{"compound": "cubic trivanadium silicide", "system": "v(V)^0, supercell size: 32 atoms", "method": "r2SCAN meta-GGA", "remark": "doubtful: the average over energy may be far from the value at the Fermi level itself, and can even change the other way", "electronic density of states near the Fermi level (within about 0.4 eV) [states/eV per atom]": 0.983}
{"compound": "ZrTi3N4", "space_group": "C2/m", "method": "RPBE", "electronic density of states near the Fermi level (within about 0.4 eV) [states/eV per atom]": 0.407}
{"compound": "Ba2SrSi6", "space_group": "P-1", "system": "Sr(i)^0, supercell size: 36 atoms", "method": "DFT (PBE)", "electronic density of states near the Fermi level (within about 0.4 eV) [states/eV per atom]": 0.337}
{"compound": "Ge3Sn5", "space_group": "Cm", "method": "DFT (PBE)", "electronic density of states near the Fermi level (within about 0.4 eV) [states/eV per atom]": 0.174}
{"compound": "NbMoSe4", "space_group": "P-3m1", "method": "vdW-DF-cx", "remark": "doubtful", "electronic density of states near the Fermi level (within about 0.4 eV) [states/eV per atom]": 0.387}
{"compound": "RuCoNi3Al5", "space_group": "Amm2", "method": "SCAN", "electronic density of states near the Fermi level (within about 0.4 eV) [states/eV per atom]": 0.313, "degree of spin polarisation around EF [%]": 0.32, "max. atomic spin moment ms [μ_B]": 1.223}
{"compound": "TiNbCN", "space_group": "I-4m2", "method": "rVV10", "electronic density of states near the Fermi level (within about 0.4 eV) [states/eV per atom]": 0.347}
{"compound": "TaWC2", "space_group": "P-6m2", "system": "V(W)^0, supercell size: 32 atoms", "method": "DFT (PBE)", "remark": "doubtful", "electronic density of states near the Fermi level (within about 0.4 eV) [states/eV per atom]": 0.356}
{"compound": "ZrAlB4", "space_group": "Pmmm", "system": "Zr(Al)^0, supercell size: 24 atoms", "method": "DFT (PBE)", "electronic density of states near the Fermi level (within about 0.4 eV) [states/eV per atom]": 0.172}
{"compound": "Mg2In", "space_group": "P-62m", "system": "Au(Mg) (12-fold site), 8.33% Au doping", "method": "revPBE", "electronic density of states near the Fermi level (within about 0.4 eV) [states/eV per atom]": 0.408}
{"compound": "TiPt3SSe7", "space_group": "Pm", "system": "P(Se) (site 2 of 7), 1 in every 14 substituted", "method": "DFT (PBE)", "electronic density of states near the Fermi level (within about 0.4 eV) [states/eV per atom]": 0.233}
{"compound": "Fe5NiC2", "space_group": "C2", "method": "DFT (PBE)", "electronic density of states near the Fermi level (within about 0.4 eV) [states/eV per atom]": 0.832, "degree of spin polarisation around EF [%]": -40.90, "max. atomic spin moment ms [μ_B]": 2.000}
{"compound": "Li2CdSnGe2", "space_group": "R3m", "method": "DFT (PBEsol)", "electronic density of states near the Fermi level (within about 0.4 eV) [states/eV per atom]": 0.184}
{"compound": "NbSF2", "space_group": "P4/mmm", "method": "DFT (PBE)", "electronic density of states near the Fermi level (within about 0.4 eV) [states/eV per atom]": 0.493}
{"compound": "In4BAs2Sb3", "space_group": "Cm", "system": "V(Sb)^0 (next to 4 In), supercell size: 30 atoms", "method": "r2SCAN meta-GGA", "electronic density of states near the Fermi level (within about 0.4 eV) [states/eV per atom]": 0.187}
{"compound": "Hf4CN3", "space_group": "Pm-3m", "system": "C(N)^0, supercell size: 32 atoms", "method": "DFT (PBE)", "electronic density of states near the Fermi level (within about 0.4 eV) [states/eV per atom]": 0.276}